First-principles data

cubic zirconium carbide ZrC (space group No. 225), B at a vacancy trap on the Zr sublattice, B coordinated to 4 C, host C in off-lattice positions by r²SCAN (remark: rough, from a coarse k-mesh) => relaxation volume ΔV<sub>rel</sub> -5.1 Å3
Rh interstitial in a-Al<sub>3</sub>O<sub>3</sub>N, +1 charge state, average over supercells by DD-PBE0 on r2SCAN geometries (remark: not checked against measurements; a learned potential made the glass) => overall barrier to travel 10 Å from the most stable position 2.63 eV
amorphous multicomponent oxide with In, Ga and Zn cations in a mole ratio of 1:3:2, Ga atom (neighbours O at 1.80, 1.83 and 1.90 Å; H at 1.67 Å; nearest metal Ga at 3.15 Å; 1.67 Å from the defect) at an O vacancy holding one H (charge 0; as H on metal; the missing O was bonded to 2 Ga and 1 Zn; nearest metals Ga at 2.0 Å, Zn at 2.0 Å, Ga at 2.1 Å, Ga at 3.4 Å and Zn at 3.9 Å) by LAK on r2SCAN geometries (remark: a learned potential made the glass; this form is never the stable one in HSE06) => local s spin magnetization inside the PAW sphere 0.008 electrons, spin-up minus spin-down p occupancy of the atom's PAW sphere 0.011 electrons, spin-up minus spin-down d occupation in the atom's PAW sphere 0.003 electrons
decomposition of surface-bound CH<sub>2</sub>CH(CH<sub>2</sub>)O to surface-bound CH<sub>2</sub>CHCH<sub>2</sub> and oxygen adatom on Rh(100) by r2SCAN+rVV10//rev-vdW-DF2 (remark: the same calculation in rev-vdW-DF2 missed its lab check) => forward activation barrier from the adsorbed reactant 0.70 eV
Ru(0001), with a quarter layer of O in hcp hollows (2×2), O atom (bonded to H and C; donating an H bond to O) of intact adsorbed 2,2,6,6-tetramethyl-3,5-heptanedione (enol), coverage 0.57 per nm² by PBEsol ΔSCF on r2SCAN+rVV10 geometries (remark: its lab check passed, but had no case like this) => O 1s BE (vs. E<sub>F</sub>, one-point calibration to experiment) 532.66 eV
Si dangling bond bonded to two C atoms and one N atom near the interface between nitrided SiO2 and 4H-SiC(11-20), 0.6 Å into the 4H-SiC from interface 1, total charge 0, reaction: Si• + H2O → Si-OH + H by r2SCAN+rVV10 (remark: one path at one site in one model; the bonds that change differ from those named; the reactants have a lower arrangement; not checked against measurements) => formation energy of the initial state from the neutral dangling bond and gas-phase H<sub>2</sub>O -0.35 eV
β-Si<sub>3</sub>N<sub>4</sub> (space group No. 176), Rh interstitial (Rh<sub>i</sub>), charge +2, spin 1/2, about Ci symmetry, nucleus: Si with 4 N at 1.72 to 1.76 Å, 3.5 Å from the atom with the most spin, mean of 2 alike by HSE => Voronoi atomic spin population ρ 0.002 electrons, atomic d spin population ρ<sub>d</sub> (PAW sphere) 0.001 electrons
TaB2 (space group P6/mmm), C trapped at a vacancy of Ta, C next to 3 B, host B displaced off the lattice sites, including the vacancy's formation, C taken from CH4 with release of H2, removed Ta referred to the pure element by RPBE on rescaled r2SCAN geometries (remark: not checked against measurements; the real crystal is probably full of vacancies, unlike this ideal one) => solution energy E<sub>sol</sub> excluding zero-point energy 5.94 eV, dissolution energy with r2SCAN zero-point correction 5.43 eV
initially bare NiSi(010) surface (Pnma, shortest axis b) at an adsorbed S coverage of 14.2 nm⁻², removal of one surface atom as Ni(g), 1.13 nm² slab cell by rev-vdW-DF2//r2SCAN+rVV10 (remark: not checked against measurements; a rebuilt layer, which a real surface needn't reach; an upper bound; the starting surface has a lower form) => E<sub>removal</sub> (easiest site found, any ligands from the surface) 5.37 eV
inward diffusion of B at the Si-terminated PtSi(011) surface, axes b < a < c, 1.3 B atoms/nm², from its most stable site on the surface to that up to 2.37 Å deep by RPBE on rescaled rev-vdW-DF2 geometries (remark: not checked against measurements; metastable, as a structure with a displaced host atom lies lower; a lower route may have been missed; a lower minimum on the outer side makes the barrier from there higher; the saddle leads to a state with a displaced host atom) => energy barrier for the entire pathway, neglecting zero-point vibrational energy 1.23 eV
the reaction SiHCl3* → SiCl3* + H* on Ni-terminated δ-Ni2Si(100) (axes b < a < c) precovered with 13.4 Si per nm², 1.05 nm² cell by r2SCAN+rVV10//rev-vdW-DF2 (remark: not checked against measurements; the surface itself rearranges) => reaction energy E<sub>rxn</sub>, non-interacting separate adsorbates -1.80 eV
reaction 2 [RuF5]2(g) + 16 SiH3Cl(g) → Ru4Si3(s) + 5 SiF4(g) + 8 SiCl2(g) + 24 H2(g) by ωB97M(2) with measured sublimation enthalpies and rev-vdW-DF2's formation energy of the solid (remark: the same calculation in ωB97M-V missed its lab check) => heat of reaction at 298 K (ΔH) -37.15 eV
O interstitial near the amorphous Al<sub>2</sub>O<sub>3</sub>/amorphous InGaZn<sub>4</sub>O<sub>7</sub> interface, 0.7 Å into the amorphous Al2O3 from interface 1, bonded to 1 Al + 3 Zn at charge +1, bonded to 1 Al + 1 Ga + 1 Zn at charge -2 by HSE (remark: one site in one model; the defect moves or rebonds away from this site; its depth differs with its charge) => net magnetic moment (spin only) in charge state +1 1 μB, nearest-neighbor distance of the O atom, to Al, charge state +1 1.803 Å, IAO atomic charge of O for the defect in charge state +1 -1.17 e, Hirshfeld spin on the main spin-bearing atom, O, q = +1 0.52 μB
zinc oxide ZnO, O-site Te (Te<sub>O</sub>), overall spin moment 0 μB when the defect charge is +4, 1 μB when it is +3, metastable arrangement when it is +3 by HISS (remark: the same atoms are lower as another defect; one charge is never the lowest (negative U); an unsure charge correction; this method missed its lab check) => trap level E<sub>t</sub> − E<sub>v</sub> (+4/+3) 0.95 eV, trap depth E<sub>c</sub> − E<sub>t</sub> (+4/+3) 2.51 eV
cubic diamond (C), substitutional W (W<sub>C</sub>), charge +1, spin 1/2, about D2d symmetry, nucleus: C with 4 C at 1.52 to 1.54 Å, 5.06 Å from the atom with the most spin, mean of 8 alike by PBEsol on HSE06 geometries => A<sub>iso</sub>(¹³C) 1.75 MHz, b(¹³C) (where A∥ = a + 2b) 0.18 MHz, Voronoi atomic spin population ρ 0.001 electrons
hydroxylated hexagonal La2O3(0001), with 10.0 OH per nm², surface O atom (bonded to 2 La, and to Zr of the adsorbate; 0.2 Å below the adsorbate-free surface's top heavy atom) beside the adsorbed product of the step O-Zr(NMe2)3* + H2O → O-Zr(NMe2)2(OH)* + HNMe2 (earlier: Zr(NMe2)4 binds at O-H and loses NMe2 as HNMe2), coverage 0.83 per nm² by HSE06 ΔSCF on r2SCAN+rVV10 geometries (remark: its lab check passed, but had no case like this; one of several forms of this termination; the surface is metastable, as it has a lower form; the substrate's O line converged slowly; the product may have lower forms; a little less sure, as it converged slowly) => O 1s binding energy shift relative to the substrate peak 0.35 eV
arsenic at the coincidence-lattice interface between the (111) face of Cu and the (0001) face of Ru, solute replaces Cu, solute–interface distance 3.2 Å, concentration 1 atom per 0.72 nm², surface meshes matched 13:12, azimuthal rotation 16.1°, epitaxial strains in Ru of -2.7% and -2.7% by r²SCAN (remark: not checked against measurements; an idealized interface, with no sites tried inside the Ru) => solute binding energy relative to a substitutional site in bulk Cu, negative if bound -0.06 eV
H<sub>3</sub>O⁺-mediated hydrolytic cleavage of the Si–Si bond in the silicon model cluster SiH<sub>2</sub>F-SiH<sub>3</sub> in aqueous acid, associative attack at 1 molar etchant, with 3 more water molecules included explicitly by r2SCAN-D4/SMD//B3LYP-D4 (remark: this method missed its lab check; probably too high, as the hydronium must stay beside the bond) => ΔG(separated reactants → reactant complex) at 25 °C 35.3 kJ mol⁻¹, free energy ΔG of the reaction intermediate referenced to infinitely separated reactants (adduct, 25 °C) 50.8 kJ mol⁻¹, Gibbs free energy change from the separate reactants to transition state 2 (Si–Si bond rupture with 2 H transfers) at 25 °C 144.2 kJ mol⁻¹, relative Gibbs energy of the post-reaction complex (25 °C, separated reactants as zero) -60.0 kJ mol⁻¹
amorphous multicomponent oxide with In, Ga and Zn cations in a mole ratio of 3:2:1, In atom (bonded to 5 O; to 6 O without the defect; 3.71 Å from the defect) at an O vacancy holding one H (charge -1; as H on metal; the missing O was bonded to 2 In and 1 Ga; nearest metals In at 1.9 Å, In at 2.1 Å, Ga at 2.4 Å, Ga at 3.3 Å and Ga at 3.4 Å) by LAK on r2SCAN geometries (remark: such values missed their lab check, which had only other elements; a learned potential made the glass; it may ionize in a larger cell; metals trap two of the electrons, and in HSE06 such forms are almost never as stable as charge +1) => indium-115 quadrupolar coupling C_Q 216 MHz
heavily doped ZnSe (F-43m) with 1.56% substitution of Zn by Al ([Al] = 3.4×10²⁰ cm⁻³), neutral dopants arranged periodically, fixed undoped r2SCAN cell, without spin-orbit interaction by TASK on r2SCAN geometries (remark: not checked against measurements) => calculated forbidden energy gap of the dopant-free host 2.810 eV
cubic ordered AlSb<sub>0.125</sub>As<sub>0.875</sub> (space group No. 216), B interstitial (B<sub>i</sub>), alloy with ordered site occupancies by DD-RSH-CAM (remark: this charge state isn't settled) => nearest-neighbor B-Al distance (charge state +3) 2.15 Å, nearest-neighbor B-Al distance (charge state +1) 2.07 Å, nearest-neighbor B-Al distance (charge state -1) 2.08 Å
OH/H-terminated Si(100)-(2×1) (one of each per dimer, all OH on the same side of the dimer row), C atom (in a molecule with no bond to the surface; bonded to H and 2 N; C-N 1.32 to 1.34 Å) of intact adsorbed 1,2,4-triazole, coverage = 0.85/nm2 by PBEsol ΔSCF on r2SCAN+rVV10 geometries (remark: the surface is metastable, as it has a lower form) => C 1s binding energy (referenced to the vacuum level of the adsorbate-free surface, calibrated to one measured line) 291.41 eV
fluorinated rutile SnO<sub>2</sub>(110) (9.3 F/nm²), reaction SnBr* + 3 F* → Sn vacancy + SnF3Br(g) at a top Sn atom (originally bonded to 5 O and 1 F), 1.29 nm² slab cell by RPBE//r2SCAN+rVV10 (remark: not checked against measurements; sensitive to the slab's thickness) => desorption energy (E<sub>des</sub>) of the etch product 2.27 eV
monoclinic ordered Sc<sub>0.125</sub>Al<sub>0.875</sub>N (space group No. 8), Al-site Pt (Pt<sub>Al</sub>), ordered alloy structure, 2a position with 4 bonds to N averaging 1.91 Å in the host, growth conditions minimizing the defect formation energy, μ − μ(element) = -0.39 eV for Pt and -2.23 eV for Al by r2SCAN with HSE06 band edges (remark: the host itself is unstable; the chemical potentials are unsure; an unsure finite-size correction; not checked against measurements) => E<sub>form</sub> at the VBM (q = +3) 2.12 eV, E<sub>form</sub> at the VBM (q = -3) 15.61 eV
MgAl<sub>2</sub>O<sub>4</sub> spinel, Al-site Ru (Ru<sub>Al</sub>) by r²SCAN => Q<sub>Bader</sub>(Ru), q = +2 2.16 e, Q<sub>Bader</sub>(Ru), q = +1 1.85 e, Q<sub>Bader</sub>(Ru), q = 0 1.45 e, Q<sub>Bader</sub>(Ru), q = -1 0.97 e
Sn interstitial in a-Ti<sub>47</sub>N<sub>33</sub>O<sub>20</sub>, largest-void insertion with ionic relaxation, mean of the per-site values by PBEsol on r2SCAN geometries (remark: not checked against measurements; a learned potential made the glass) => solution energy referenced to bulk Sn 1.70 eV
bare (110) surface of RuAl, ordered monolayer of the thiol C11H24S (R-SH → RS* + ½ H2, R = undecyl), packing density 3.19 molecules/nm², 2 per supercell by rev-vdW-DF2 (remark: this kind of calculation missed its lab check; r2SCAN+rVV10's magnetism here may be an artefact; such tilts were far too large) => average tail tilt angle from the surface normal 54 °
bulk Fe (space group Im-3m), etch reaction Fe(s) + CH3COOH(g) → Fe(CH3COO)(g) + 0.5 H2(g) by RPBE//r2SCAN+rVV10 (remark: only r2SCAN+rVV10 has a lab check's verdict) => ΔE<sub>rxn</sub> per atom removed (overall reaction) 3.28 eV
the gas-phase dissociative electron attachment e⁻ + Fe(CO)3(PF3) → Fe(CO)2(PF3)⁻ + CO by ωB97M-V//ωB97X-D3(BJ) (remark: not checked against measurements; the double hybrid and the other functionals disagree; a ground state's spin is unsure) => 0 K thermochemical threshold energy -0.25 eV
cubic niobium carbide NbC (space group No. 225), Be diffusion via vacancies, substituting for Nb, as a complex with a vacant Nb site by r²SCAN (remark: this method missed its lab check) => activation energy for diffusion with a frozen-in vacancy concentration 3.38 eV
polar orthorhombic (Pca21) ZrO2 with La on 6.25% of the cation sites and compensating vacancies on 1.56% of the O sites, (111) film at +2% biaxial strain, one quasi-random Zr30La2O63 cell, uniform polarization reversal with oxygen crossing the cation planes, through Pbcm by r²SCAN (remark: not checked against measurements) => energy barrier for polarization reversal 145.6 meV per formula unit, energy difference between the reversed and initial states at fixed dopant positions 0.3 meV per formula unit, half the switched polarization along c 71.8 μC/cm²
the reaction Ti(CH3NCH2)* → Ti* + CH3NCH2* on Si/Ti-terminated C54-TiSi2(131) (axes a < b < c) by RPBE//rev-vdW-DF2 (remark: this method puts whole depositions too far uphill) => reaction energy E<sub>rxn</sub>, non-interacting separate adsorbates 0.56 eV